Simulation summary

rock-salt BaSe (Fm-3m), -3% uniaxial strain along [111], other dimensions held | GW (G₀W₀@PBE) | calculated minimum direct band gap: 3.149 eV [experiment: unstrained BaSe (NaCl type, Fm-3m): smallest direct gap 3.66 eV (single crystal, 2 K, direct gap at X point)]
RuCu2Al (Fm-3m) | PW91 (remark: without LO-TO splitting) | top zone-centre optical mode: 258 1/cm
ZrIr2Zn (Fm-3m) | PBEsol | DOS near EF (about ±0.2 eV): 0.120 states/eV per atom | isotropic shear modulus μ (Hill approximation): 83.73 GPa | Hill-averaged Young's modulus: 223.6 GPa | elastic stiffness c11: 293.5 GPa | elastic stiffness c12: 192.2 GPa | elastic stiffness c44: 117.3 GPa
rock salt CdTe | r2SCAN | DOS near EF (about ±0.2 eV): 0.335 states/eV per atom | average Fermi velocity: 5.189 10⁵ m/s | E − EZB: 169.6 meV per atom
rock-salt LaTe (Fm-3m), at 3 GPa | PBEsol | electronic mean free path at T = 300 K: 6.730 nm
TaHfC2 (P4/mmm), on the lattice of TaNbC2 | LDA | calculated E_gap: 0.00 eV
purple plague (AuAl2) | PBEsol | mass density: 7.715 g/cm3 | ⟨dNN⟩: 2.598 Å | lattice parameter along the a axis: 6.000 Å | mean distance between the aluminum site and the 4 closest atoms: 2.598 Å [experiment: density 7.5 g/cm³ (C1), a = 6 Å (face-centred cubic)]
Ga2Ge (I4/mcm) | LDA | DOS near EF (about ±0.2 eV): 0.394 states/eV per atom